DFT results

In6SSe5 (Cm, #8), sheet, 1 layer thick | SevenNet-0+D3(BJ) (machine-learned potential) | formation energy -0.46 eV/atom
HfIrSi2 (Pmn21), (100) surface, 6.1 Å film | revPBE | N(E) within ~0.2 eV of EF 0.533 states/eV per atom
I4MgZn (P2/m, #10), sheet, 1 layer thick | HSE06@PBE | IP 6.76 eV
F4MgZn (Cmmm, #65), (100) surface, 12.9 Å thick film | LDA | γ_surf 0.70 J m⁻²